crystal & case & functional & remark & average DOS within approximately ±0.2 eV of the Fermi level [states/eV per atom] \\
\hline
BaPdSn3 & (100) film, about 10 Å thick, with Pt for the outermost Pd & DFT-HSE06 & doubtful & 0.358 \\